DFT results

Task: estimate the r2SCAN+rVV10 result for the etch step (*Si)2(*SiBr)SiBr + Br2(g) → (*Si)2SiBr2 + *SiBr2 (Br2 breaking the Si-Si dimer bond) on Si(100) 2×1 with both atoms of every dimer bearing one Br (1.18 nm² surface cell) (remark: not checked against measurements).
Answer: adsorption energy of the unreacted molecule (negative = exothermic) -0.25 eV

Task: estimate the HSE06-D3(BJ)//r2SCAN+rVV10 result for the etch step (*O)2GeF2 + HCl(g) → (*O)GeClF2 + *OH (HCl breaking the Ge-O back bond; once the site has reacted with 1 HF; Ge in place of the reacting Si atom) on (101)-oriented α-cristobalite SiO₂ with 4.9 single surface silanol groups per square nanometer (1.63 nm² surface cell) (remark: not checked against measurements).
Answer: adsorption energy of the pre-reaction complex (negative if exothermic) -0.41 eV and energy of the product state with respect to the non-interacting reactants -0.46 eV